Simulation summary

We ran GGA-PBEsol on the band of the symmetric Si-C stretch of CH3 bonded to Si (mixed with the symmetric Si-O stretch of O bonded to two Si; one mode per cell) at the reacting site before the step O-SiMe3* + Si2Cl6 → O-Si(SiCl3)Cl2* + SiMe3Cl (earlier: SiMe3(NMe2) binds at O-H and loses NMe2 as HNMe2; SiCl3 = trichlorosilyl) on hydroxylated α-cristobalite SiO2(101) (single silanols, 4.9 OH/nm²) (A_cell = 1.6 nm²) (remark: such values missed their lab check in r2SCAN+rVV10; less sure, as it couples to atoms that were held) and found that its ω_harm is 586 cm-1.